crystal & space group & case & theory & e²Qq/h of ¹¹⁵In [MHz] & Voronoi spin population of the atom [electrons] \\
\hline
bixbyite In2O3 & Ia-3 & N_O-Zn_In associate, charge +3, spin 1/2, on the In site with 6 O at a mean 2.19 Å, about C1 symmetry, nucleus: In with 6 O at 2.10 to 2.24 Å, 3.03 Å from the atom with the most spin & PBEsol on HSE06 geometries & 156 & 0.011 \\